First-principles data

formula & space group & case & theory & remark & diffusion activation energy Q of Zr along [010] for net transport, not tracer diffusion, at 300 °C [eV] & log10 D_Zr (cm²/s) at 100 °C, ∥ b, net transport, not tracer & log10 D_Zr (cm²/s) at 300 °C, ∥ b, net transport, not tracer & log10 D_Zr (cm²/s) at 400 °C, ∥ b, net transport, not tracer \\
\hline
zirconium monosilicide (ZrSi) & Cmcm, orthorhombic & stoichiometric compound & PBEsol + transition-state theory with r²SCAN vibrations & the same calculation in r2SCAN missed its lab check on diffusion in compounds; a lower path may exist & 7.20 & -95.7 & -61.8 & -52.4 \\